DFT results

With DFT (LDA), we obtain for In substituting for Pb in Ca5Pb3 [P63/mcm] (1 in 12) (remark: doubtful) a substitution energy of 0.51 eV.

Calculations on Lu5Ir2 [C2/c] with BLYP yield a density of states within about 0.4 eV of the Fermi level of 0.866 states/eV per atom.

Calculations on the BaPdAg$_{2}$(11$\bar{2}$0) surface [R$\bar{3}$m] (4.6 Å film) with HLE17 yield a density of states within about 0.2 eV of the Fermi level of 0.395 states/eV per atom.

With hybrid DFT (HSE06), we obtain for Ca$_{3}$SO$_{5}$ [Imm2] an energy of formation of -1.89 eV per atom.